First-principles data

We ran HSE06-D3(BJ)//r²SCAN+rVV10 on the etch step (*O)2SiF2 + HCl(g) + H2O(g) → (*O)SiClF2 + *OH + H2O(g) (HCl breaking the Si-O back bond, with H2O as the proton's relay; once the site has reacted with 1 HF) on OH-terminated α-cristobalite SiO₂(101) (4.9 single silanols/nm²) (1.63 nm² cell) (remark: r2SCAN+rVV10 missed its lab check on barriers; a higher saddle may lie on the way; the saddle covers only a later part of the step; the saddle covers only part of the step) and found that its ΔE‡ relative to the adsorbed state is 1.06 eV.